DFT results

compound & expt. & functional & result \\
\hline
tetragonal TaNi3 & a = 3.627, c = 7.455 Å (D022) & PBE & mass density 11.96 g/cc; mean nearest-neighbor separation 2.571 Å; unit-cell parameter a 3.636 Å; unit-cell edge length c 7.499 Å; ⟨d⟩ from the Ni site to its 12 NNs 2.598 Å \\
Ag (elemental silver) & bulk modulus 100 GPa (fcc, commercial purity) & PET-OMAD-S (machine-learned potential) & bulk elastic modulus 112 GPa \\